compound, space group, case, theory, remark, result
amorphous Al2O3 with 7.2 OH per 100 Å² of surface, -, "reaction O-H* + HfCl4 → O-HfCl3* + HCl at a full inhibitor layer of acetic acid (bound by AcOH + OH* → C2H3O2* + H2O; 5.4 per nm²), less one molecule per cell,, 1.11 nm² slab cell, gas phase at 10 Pa", transition-state theory on ωB97M-V//r2SCAN+rVV10, not checked against measurements; one patch of a glass that a learned potential made; the reference layer relaxed to a lower form; the slab has a lower form; with estimated vibrations, Arrhenius activation energy for reaction from the adsorbed state (250 °C) 1.94 eV; decadic logarithm of the rate coefficient in s⁻¹ for reaction out of the adsorbed state at 250 °C -5.6; log10 of the reaction probability per impingement at T = 250 °C -5.2
the Σ3 (111)[1-10] symmetric tilt grain boundary in fcc Ag, -, -, PBEsol, the same calculation in r2SCAN missed its lab check; sensitive to the k-points, grain boundary energy per unit area 0.009 J/m2
diamond cubic Si, Fd-3m, "interstitial C next to interstitial H, charge 0, spin 1/2, about C1 symmetry, nucleus: Si with 1 C at 1.84 Å and 2 Si at 2.28 Å, with the most spin", r2SCAN on HSE06 geometries, the isotropic part lacks core polarization, isotropic hyperfine constant a(²⁹Si) -194 MHz; anisotropic HF interaction constant b for ²⁹Si (defined by A∥ = a + 2b) -47.1 MHz
the gas-phase dissociative electron attachment e⁻ + BaS → Ba + S⁻, -, -, ωB97M-V//ωB97X-D3(BJ), not checked against measurements, 0 K thermochemical threshold energy 2.17 eV
NH3 adsorbed on Rh(111) precovered with 7.9 NH per nm², -, 1.01 nm² cell, rev-vdW-DF2, this method missed its lab check on clean surfaces; it binds differently on the clean surface, adsorption energy difference from the bare surface (positive if weaker) 0.82 eV
Au adatom on Al-terminated fluorite AuAl2(111), -, ideal surface with the energetically preferred termination, r2SCAN, this method missed its lab check on pure metals' adatoms; this ideal face wouldn't be stable in equilibrium, "barrier height for migration 0.83 eV; ΔE_f + ΔE_m for diffusive transport, stoichiometric crystal at 300 °C 1.10 eV"
bare non-crystalline InGaZnO4, -, "C atom (in C4H10Ga; bonded to 2 H, C and Ga; C-C 1.53 Å, C-Ga 1.99 Å) of reacted GaEt3 (split into C4H10Ga (on O) and C2H5 (on Ga)), 0.86 nm⁻² coverage", PBEsol ΔSCF on r2SCAN+rVV10 geometries, "not checked against measurements; one small patch, and a learned potential made the glass; other products may be lower", "core-level C 1s binding-energy shift (relative to C bonded to 2 H, C and Ga in gaseous GaEt3) -0.25 eV"
"polar orthorhombic (Pca21) ZrO2 with Ge on 6.25% of the cation sites, with the dopants filling adjacent cation planes in turn, normal to the polar phase's c axis", -, "stress-free, Zr30Ge2O64 cell, uniform polarization reversal with the polar and spacer layers swapping roles", r2SCAN, the same calculation in r2SCAN+rVV10 missed its lab check; real films switch at far lower fields, "intrinsic coercive field from the maximum slope of the switching path, forward 4.1 MV/cm; intrinsic coercive field from the maximum slope of the switching path, backward 6.7 MV/cm"
an extra Ru atom in amorphous La2Si2O7, -, "charge +1, Fermi level at mid-gap, mean over cells' lowest sites", r2SCAN+rVV10 on r2SCAN geometries, not checked against measurements; a learned potential made the glass, incorporation energy with respect to bulk Ru 2.81 eV; solution energy referenced to the isolated Ru atom -3.86 eV
reaction Ni(EtCp)2(g) + 2 SiH4(g) → NiSi2(s) + 2 EtCpH(g) + 3 H2(g), -, EtCpH: 1-ethylcyclopentadiene, ωB97M(2) with measured sublimation enthalpies and rev-vdW-DF2's formation energy of the solid, the same calculation in ωB97M-V missed its lab check, reaction enthalpy ΔH at T = 298 K -1.22 eV
amorphous SiO2 surface with 4.1 F atoms per nm², -, "reaction HfCp(NMe2)3 → Hf(C5H5)(NMe2)2* + NMe2* (opening one of the surface's Si-O bonds; HfCp(NMe2)3 = (cyclopentadienyl)tris(dimethylamido)hafnium), 1.45 nm² slab cell, gas phase at 10 Pa", transition-state theory on ωB97M-V//r2SCAN+rVV10, "r2SCAN+rVV10 missed its lab check on sticking probabilities; one patch of a glass that a learned potential made; the product can fall back, so it assumes a further step that takes 1 s; the slab has a lower form; with estimated vibrations", "log10 of net reaction events per site per second at 150 °C, disregarding competing reactions 1.0; log10 of net reaction events per site per second at 250 °C, disregarding competing reactions -2.7; log10 of net reaction events per site per second at 350 °C, disregarding competing reactions -5.1; log10 of net reaction events per site per second at 450 °C, disregarding competing reactions -6.9"
dissociative attachment of a free electron to an isolated WI molecule producing W and I⁻, -, -, CCSD(T)//ωB97X-D3(BJ), not checked against measurements; a ground state's spin is unsure, 0 K thermochemical threshold energy -0.12 eV